First-principles data

- monoclinic InGaAl3O8 (space group Cm): mBEEF computed energy band gap 0.00 eV
- tetragonal AgAuGa2Se4 (space group I-4): PBEsol computed energy band gap 0.00 eV
- hexagonal CaZnSSe (space group P6_3mc): LDA computed energy band gap 1.37 eV
- orthorhombic SnCl3Br (space group Pmn2_1), P = 1 GPa: LDA computed energy band gap 2.60 eV